CrPt4 (P-1), -3.6% (100) biaxial strain, out-of-plane dimension fixed; MGGAC; total magnetic moment per atom: 0.00 μB per atom
Fe3Pt2 (P6_3/mmc); rMS-RPBEl; total magnetic moment per atom: 2.04 μB per atom